First-principles data

Formula, Symmetry, Case, measured, Theory, Remark, Result
hexagonal ScNbInC, P-6m2, -, -, LDA, -, electronic density of states near the Fermi level (within about 0.2 eV) 0.401 states/eV per atom
tetragonal Ga4SbAs2P, P-42m, +1% biaxial strain in the (001) plane, -, GFN1-xTB (tight binding), -, V/N 25 A^3/atom
GeHf5N8, I-4, -, -, PET-OMat-S (machine-learned potential), -, polycrystalline shear modulus in the Voigt-Reuss-Hill approximation 31.36 GPa; Hill-averaged Young's modulus 85.84 GPa; c11 138.8 GPa; c12 131.2 GPa; c13 66.21 GPa; c33 175.4 GPa
GaAl2N2Sb, P21, -, -, WC, -, CBM effective mass 0.26 m₀
TiMoAl6, P4/mmm, -1% uniaxial strain along [001], -, PBE, -, average Poisson strain 0.167 %
cubic CsSe2O6, Fd-3m, -, -, PBE, -, electronic density of states near the Fermi level (within about 0.4 eV) 0.086 states/eV per atom; polycrystalline shear modulus in the Voigt-Reuss-Hill approximation 81.47 GPa; Hill-averaged Young's modulus 195.7 GPa; c11 225.9 GPa; c12 50.72 GPa; c44 77.61 GPa
trigonal Mn3PtNi2Sb3, P3m1, -2% biaxial strain in the (0001) plane, -, AM05, -, net magnetic moment μ 1.3 μB/atom
cubic WO3, -, -1% uniaxial strain along [110], "unstrained WO3 (P21/c): smallest direct gap 3.5 eV (direct optical gap, photoelectrochemical)", GW (G0W0@PBE), -, calculated minimum direct energy gap 2.175 eV
BiSb3Se6, -, free-standing 2D crystal, -, GLLB-SC, doubtful, direction-averaged hole mass mh (harmonic mean) 1.056 m₀
trigonal MoRuN2, P3m1, -, -, PBEsol, -, V/N 10 A^3/atom
delta-WN, P-6m2, +1.5% uniaxial strain along [11-20], -, MACE-MPA-0 (machine-learned potential), without LO-TO splitting, highest Γ-point phonon frequency 569 cm⁻¹
tetragonal Ti2HF, P-4m2, -, -, MACE-MPA-0 (machine-learned potential), doubtful: it relaxed to a cell whose proportions differ from the given one's by over 8%, V/N 11 A^3/atom
w-BN, P63mc, +1.5% uniaxial strain along [0001], -, LDA, -, "strain energy Es 4.215 meV atom⁻¹; σ (uniaxial, tension positive) 15.46 GPa"
monoclinic B6AlSb7, Cm, -, -, PBE, -, ΔHf 0.4 eV per atom
CsK2ScV2O8, P-3m1, -, -, r²SCAN, -, calculated minimum direct energy gap 3.667 eV
tetragonal ZrOS, P4/nmm, -, -, PBE, doubtful, "relative permittivity εr (electronic contribution, averaged over directions) 10.26; n_avg (long-wavelength limit, mean over directions) 3.203"